Compound  System  Method  Remark  Result
N occupying the oxygen site in a-InGaZnO$_4$  O site, d(In–O) = 2.05, 2.06, 2.12 Å in the defect-free cell  DD-PBE0  a learned potential made the glass; not checked against measurements, and a related check on crystals missed; a single hole may be bound too weakly; one site in one model; includes a lasting rearrangement of the glass  correlation energy U including structural relaxation 0.63 eV
Al-terminated RuAl(100) surface with one Al atom at 5.8 Å depth replaced by W  -  r²SCAN+rVV10 on rescaled rev-vdW-DF2 geometries  the same calculation in rev-vdW-DF2 missed its lab check on pure metals  ΔE$_{sub}$ (W from W(s), Al to Al(s)) 0.26 eV